Simulation summary

the bismuth selenide Bi2Se3 [P-3m1] was studied in HSE06+D3 (remark: without spin-orbit coupling), where its calculated band gap equals 0.76 eV. When Bi2Se3 (phase not stated) is measured, the band gap is 0.3 eV (approximate value).